Computed values

- adsorbed TiCl₄ on an unsupported WSe₂ monolayer, molecularly adsorbed at 0.66 per nm²: r2SCAN+rVV10 net Bader charge on the adsorbate -0.03 e, vacuum level shift on adsorption 0.01 eV
- α-quartz silica (P3₂21), defect pair of arsenic replacing silicon and carbon replacing oxygen, charge -1, atom: C with 1 O at 1.44 Å, 1 Si at 1.77 Å and 1 As at 1.79 Å, part of the defect: r2SCAN meta-GGA Bader charge of C (ground state) -0.90 e
- layered hexagonal (held flat) GaN with Gd on 16.7% of the cation sites, clamped to the wurtzite phase's (0001) plane at -1% biaxial strain, one quasi-random Ga40Gd8N48 cell: r2SCAN+rVV10 volume per cation site 24.81 Å³, c/a ratio 1.658, mean in-plane stress (positive if tensile) -15.7 GPa
- wurtzite gallium nitride, nitrogen on the gallium site, charge 0, C3v symmetry, local vibrational mode: the 2nd highest of 4 found about its light atoms, degenerate, in a phonon gap: r2SCAN meta-GGA (remark: its lab check passed, but had no case like this; the structure may be metastable in r2SCAN; further local modes may be missing; may depend on the cell's size and k-points) isotope shift of the harmonic wavenumber (¹⁵N in place of ¹⁴N at the defect's N) -5.8 cm-1
- individual Cu atom on the (110) surface of Ta, non-reacted adsorption configuration: r2SCAN+rVV10 (remark: this method missed its lab check) binding energy against the free atom (positive if bound) 4.09 eV
- stepped silicon (001)-(2×1) surface, nonrebonded SB edge structure, all other surface sites capped by H, reaction Cl* + H* → HCl(g) (recombinative desorption) at two neighbouring atoms of a step's edge (Si-Cl and Si-H), 4.73 nm² surface cell: HSE06-D3(BJ)//r2SCAN+rVV10 (remark: not checked against measurements; its electronic state is in doubt) reaction energy (to the separated products) 3.12 eV
- face-centred cubic Ir(111) contact with a 2-atomic-layer rocksalt-structure TiN(001) interlayer, layers named in order from the bottom, domain matching 16:11:16 in surface cells, strain within 2.4%, close-packed rows offset in azimuth by 4° then 4° relative to the preceding layer, one lead twinned relative to the other: r2SCAN + Landauer transport (remark: this method missed its lab check on sharp joins of pure metals; an idealized interface) specific resistance 2.40 fΩ m², mean electron reflection probability 82.0 %, Landauer conductance per area 0.3418 ×10¹⁵ S/m²
- In-Ga-Zn oxide (amorphous, 4:2:3 metal atomic ratio), Zn atom (bonded to 4 O; to 3 O without the defect; 3.88 Å from the defect) at an O vacancy holding one H (charge -1; as H on metal; the missing O was bonded to 2 In and 2 Zn; nearest metals Zn at 1.8 Å, Zn at 1.9 Å, In at 2.1 Å, In at 2.5 Å and Zn at 3.6 Å): r2SCAN meta-GGA (remark: not checked against measurements; a learned potential made the glass; it may ionize in a larger cell; metals trap two of the electrons, and in HSE06 such forms are almost never as stable as charge +1; without the cell's charged background, about 0.2 eV higher per unit of positive charge; with the core hole its sign may differ) initial-state Zn 1s binding-energy shift (relative to its element's mean in the defect-free film) 0.02 eV, initial-state Zn 1s binding-energy shift (relative to the same atom without the defect) -0.51 eV
- substitutional N at the O site in a-InGaZnO with In:Ga:Zn = 2:1:3, on O site, pre-defect bond distances to Ga/Zn/Zn = 1.78/1.88/1.97 Å: HSE06 hybrid DFT (remark: a learned potential made the glass; not checked against measurements, and a related check on crystals missed; a single hole may be bound too weakly; one site in one model) transition level below conduction band (+1/0) 0.49 eV, transition level below conduction band (0/-1) 0.18 eV, transition level above valence band (+1/0) 1.75 eV, transition level above valence band (0/-1) 2.06 eV
- amorphous-phase AlN, reaction Al-N + H2O → Al-OH + H-N of one molecule with one Al-N bond, representative scissile bond of 1.87 Å, attacked Al center 4-fold coordinated by N, departing N 3-fold by Al, angled 110° and 114° from that bond: rev-vdW-DF2 on r2SCAN+rVV10 geometries (remark: the same calculation in r2SCAN+rVV10 missed its lab check on reaction energies; a learned potential made the glass; other bonds change too; the search is unsure in glasses with a metal; the molecule falls apart with no barrier; the attacked bond doesn't fully break) reaction energy (from the free gas and the empty glass, negative if favourable) 0.30 eV
- an isolated pair of neutral Ga and Tc atoms, lowest electronic state found, relative to the separate atoms: scalar-relativistic ωB97M-V (remark: not checked against measurements) interaction energy (0.7 Å apart) 604.4 eV, interaction energy (0.8 Å apart) 359.4 eV, interaction energy (0.9 Å apart) 223.5 eV, interaction energy (1 Å apart) 141.8 eV, interaction energy (1.1 Å apart) 90.50 eV, interaction energy (1.2 Å apart) 58.11 eV
- porous organosilicate glass (SiCOH) with a CH3:Si ratio of 2:3 (Si₂₇C₁₈O₄₅H₅₄ model), one N2 molecule: r2SCAN on r2SCAN+rVV10 geometries (remark: not checked against measurements; the glass is a bond-switching model) solution energy at the lowest site (from the free gas, negative if bound, median over 5 cells) -0.04 eV
- gas-phase ion-pair formation e⁻ + Ge(NMe2)2 → Ge(NMe2)⁺ + NMe2⁻ + e⁻: r2SCAN-D4//ωB97X-D3(BJ) (remark: not checked against measurements) thermochemical threshold energy at 0 K 8.86 eV
- Al(N(CH3)2) adsorbed on Al-terminated γ-TiAl(110): RPBE//rev-vdW-DF2 (remark: the same calculation in rev-vdW-DF2 missed its lab check) formation energy (against Al(s), CH4(g), NH3(g) and H2(g)) 1.73 eV
- a Ge dangling bond (backed by two Ge and one Si) with added H near the interface of SiO2 on relaxed Si0.25Ge0.75(001), 0.5 Å into the Si0.25Ge0.75 from interface 2: HSE06 hybrid DFT (remark: one site in one model; shallow levels aren't counted; a lower structure may be missing) stable charge across the gap of Si0.25Ge0.75 0.00 e
- polar orthorhombic (Pca21) HfO2 with La on 12.5% of the cation sites and compensating vacancies on 3.12% of the O sites, stress-free, one quasi-random Hf28La4O62 cell: r2SCAN+rVV10 (remark: not checked against measurements) mean optical permittivity 4.66
- hydroxylated m-ZrO₂(1̄11) with 4.5 × 10¹⁴ bridging OH/cm², reaction Mo(PhEt)2 → Mo(PhEt)* + PhEt (Mo(PhEt)2 = bis(ethylbenzene)molybdenum), 1.33 nm² supercell: r2SCAN+rVV10 (remark: not checked against measurements) reaction energy (from the separated reactants to the separated products) -0.11 eV
- free-standing (112) slab of tetragonal (P42/nmc) Hf₀.₅Zr₀.₅O₂ with 8 cation layers, orientation referred to a 3.6 Å × 3.6 Å × 5.2 Å cell, cation planes alternately Hf and Zr, 1 surface O per 37 Å² on each face replaced with 2 Cl apiece: r2SCAN on r2SCAN+rVV10 geometries (remark: not checked against measurements) energy of the crystal that it was cut from relative to the bulk monoclinic (P21/c) phase 114.1 meV per cation
- gas-phase reaction HfF4 → HfF3 + F: a collision-limit estimate on CCSD(T)//PBE0-D3(BJ) (remark: not checked against measurements) log10 of an upper bound on the high-pressure rate constant in s⁻¹ (200 °C) -56.7, log10 of an upper bound on the high-pressure rate constant in s⁻¹ (300 °C) -43.8, log10 of an upper bound on the high-pressure rate constant in s⁻¹ (400 °C) -34.7
- Ge (germanium) (P6₃/mmc), Ge-site Si substitution at the I3 (T2) fault lying in the (0001) plane, in the q = 0 charge state: r2SCAN (VASP) (remark: not checked against measurements; no larger than its uncertainty) change in the fault energy per 1% of sites (estimated for a dilute random solution) 0.3 mJ/m²
- substitutional S atom in the top layer of Ru(101̄0): BEEF-vdW on rescaled rev-vdW-DF2 geometries (remark: the same calculation in rev-vdW-DF2 missed its lab check on pure metals; metastable, as the impurity lies lower away from the site) substitution energy (S taken from gaseous H2S minus H2, Ru returned to solid Ru) -1.08 eV, segregation energy (from the like site 4.6 Å deep, negative if this site is favored) -3.12 eV
- Si₀.₅Ge₀.₅(100)-(2×1), with one F on each dimer atom, etch step (*Ge)(*Si)SiF2 + H(g) → (*Si)SiHF2 + *Ge• (H• breaking the Si-Ge back bond, from the Si side; once the site has reacted with 1 F2), site with one Si initially bonded to two F (1.59, 1.59 Å), one Si (2.34 Å) and one Ge (2.38 Å), cell area 1.22 nm²: HSE06-D3(BJ)//r2SCAN+rVV10 with a ωB97M-V cluster correction (remark: not checked against measurements; its electronic state is in doubt; one random arrangement of the alloy) reaction energy (from the separated reactants to the product) -1.44 eV
- single Au atom adsorbed at a close-packed step of Cu(100): transition-state theory on PBEsol with r2SCAN+rVV10's prefactor (remark: the same calculation in r2SCAN+rVV10 missed its lab check on barriers) rate per path of hopping on the terrace (25 °C) 74 s⁻¹, rate per path of hopping on the terrace (100 °C) 9300 s⁻¹, rate per path of hopping on the terrace (250 °C) 2.3e+06 s⁻¹, rate per path of hopping on the terrace (400 °C) 4.9e+07 s⁻¹
- InGaZnO₄ with an amorphous structure, Zn atom (neighbours O at 1.91, 1.96 and 2.02 Å; H at 1.76 Å; nearest metal Ga at 2.93 Å; 1.76 Å from the defect) at an O vacancy holding one H (charge +1; as H on metal; the missing O was bonded to 2 In, 1 Ga and 1 Zn; nearest metals In at 2.0 Å, Zn at 2.1 Å, Ga at 2.2 Å, In at 2.8 Å and Zn at 3.2 Å): HSE06 ΔSCF on r2SCAN geometries (remark: not checked against measurements; a learned potential made the glass; without the cell's charged background, about 0.2 eV higher per unit of positive charge) core-level Zn 2p binding-energy shift (relative to its element's mean in the defect-free film) 0.37 eV